{"formula": "In3Au3Sr", "sg": "Pmmn", "case": "neutral gold vacancy (V_{Au}) (7-fold site), 28-atom host supercell, chemical potentials taken from the elemental phases", "xc": "PET-OMAD-S (machine-learned potential)", "E_f [eV]": 1.17}
{"formula": "NbTaLa2O8", "sg": "C2", "case": "neutral oxygen vacancy (V_{O}) (site 2 of 4), 24-atom host supercell, chemical potentials taken from the elemental phases", "xc": "PBEsol", "E_f [eV]": 5.82}